[PBE+U] CoCrVO5 (space group C2/c): magnetization M = 0.0 Bohr magnetons per atom
[DFT (PBE)] K3Be2H7 (space group C2): magnetization M = 0.0 Bohr magnetons per atom
[r2SCAN+rVV10] CuAl2PS2 (space group I-4m2): magnetization M = 0.0 Bohr magnetons per atom
[r2SCAN+rVV10] TlYZr3S8 (space group R-3m): magnetization M = 0.0 Bohr magnetons per atom